First-principles data

CGe13Si2 (No. 156), +1% (0001) biaxial strain by HSE06 → computed band gap 0.00 eV
FrCrSe2 (No. 166) by DD-r2SCANH → computed band gap 1.57 eV
α-WO3 (No. 130), +3.6% uniaxial deformation along [100], cell otherwise fixed by r2SCAN-L → computed band gap 0.87 eV; vs observed: unstrained WO3 (phase not stated): band gap = 2.8 eV (orthorhombic)
ScVTa2O8 (P2), +1.5% biaxial strain in the (001) plane by HSE06 → computed band gap 2.93 eV
Os4Pd5 (No. 139) by r²SCAN → computed band gap 0.00 eV
Bi2O2Se (I4/mmm), +1.5% shear strain between [001] and [100] by GGA-PBEsol → computed band gap 0.44 eV
LiCaLuF6 (No. 143), uniaxial [1-100] strain of +0.8% by HSE06 → computed band gap 10.24 eV
CdSnSb2 (No. 25) by GGA-PBEsol → computed band gap 0.00 eV
W2ZnC (No. 166) by vdW-DF → computed band gap 0.00 eV
AuSnSb (P4222) by revTPSS → computed band gap 0.00 eV
TlAuSe (Cmcm), on the lattice of KAuSe by HSEsol → computed band gap 0.78 eV
IrCoZnGa (No. 216) by SCAN+rVV10 → computed band gap 0.00 eV
Ba2Ru2AsPF2 (No. 74), under +1.5% shear between [100] and [001] by r²SCAN → computed band gap 0.00 eV
NbSi2O6 (No. 162), +1.5% uniaxial deformation along [0001], cell otherwise fixed by PBEsol+DMFT → computed band gap 0.59 eV
Hf2Te3OCl4 (Cm) by r2SCAN-L → computed band gap 1.36 eV
Mn6Fe3Co2Ni (No. 8), +1% (001) biaxial strain by HSE06 → computed band gap 0.00 eV
SrBi2O4 (No. 12) by HSE06+D3(BJ) → computed band gap 3.71 eV
MgCdZn2Te4 (P3m1) by HSE06 → computed band gap 2.01 eV
Y2BiO2 (No. 139), external pressure of 7.5 GPa by HSE06 → computed band gap 0.00 eV; vs observed: Y2BiO2 (I4/mmm) at ambient pressure: band gap = 0 eV (a metal, no gap)
KInS2 (Pccn), on the lattice of AgInS2 by RS-DDH (remark: doubtful: a control may not isolate what it is meant to, or may not be quite as described) → computed band gap 2.87 eV
Rb2TlScCl6 (No. 123) by rev-vdW-DF2 → computed band gap 0.00 eV
SrZrSe3 (Pnma) by HSE03 → computed band gap 0.70 eV
In2NP (R3m), at 8 GPa by sX-LDA → computed band gap 0.00 eV
K2PdS2 (No. 71) by rSCAN → computed band gap 1.27 eV